Calculated properties

We ran PET-OMAD-S+D3(BJ) (machine-learned potential) on Bi2Te3 (space group P-3m1) (-2% (0001) biaxial strain) and found that its strain-induced change in total energy is 4.708 meV per atom and its mean in-plane stress (negative in compression) is -1.114 GPa.

We ran PET-OMat-S (machine-learned potential) on Ti2WRu4Co (space group C2/m) (remark: without LO-TO splitting) and found that its ω_max(Γ) is 286 cm⁻¹.

When Nb2Mo5W5 (space group P2/c) is calculated with HISS, the calculated band gap is 0.00 eV.

When MgFeO2 (space group P4/mmm) is calculated with PBEsol, the enthalpy of formation is -1.77 eV/atom.

We ran r2SCAN+D4 on C10H8N6 (space group P2_1/c) and found that its calculated direct band gap is 3.466 eV.

When Bi8TeSe3O2 (space group Pm) is calculated with rev-vdW-DF2, the enthalpy of formation is -0.39 eV/atom.

We ran TPSS on FeAlSi2 (space group Cmcm) (+4.5% uniaxial strain along [001]) and found that its calculated band gap is 0.00 eV.

We ran PET-OMat-S (machine-learned potential) on Zn8In (space group I4/mmm) and found that its lowest Γ-point phonon frequency excluding acoustic modes (imaginary reported as negative) is 35.51 cm⁻¹.